HSE06 on r2SCAN geometries run on amorphous oxide with a metal composition of In:Ga:Zn = 4:2:3, O atom (bonded to 4 In; 3.97 Å from the defect) at an O vacancy holding one H (charge -1; as H on metal; the missing O was bonded to 1 In, 1 Ga and 2 Zn; nearest metals In at 1.4 Å, In at 2.1 Å, In at 2.1 Å, Zn at 3.0 Å and Ga at 3.4 Å) (remark: such values missed their lab check; a learned potential made the glass; metals trap two of the electrons, and in HSE06 such forms are almost never as stable as charge +1) finished: C_Q(¹⁷O) = 2.42 MHz
ωB97M-V//r2SCAN+rVV10 run on amorphous HfO2 with 6.7 OH per nm², reaction [C2H5O]* + HfCp(NMe2)3 → NMe2* + [C2H5O]Hf(C5H5)(NMe2)2 (HfCp(NMe2)3 = (cyclopentadienyl)tris(dimethylamido)hafnium) at a full inhibitor layer of ethanol (bound by EtOH + OH* → C2H5O* + H2O; 5.9 per nm²), less one molecule per cell,, 1.19 nm² cell (remark: not checked against measurements; one patch of a glass that a learned potential made; other bonds change too; the separated products may be too high) finished: energy of the separated products relative to the separated reactants = 0.24 eV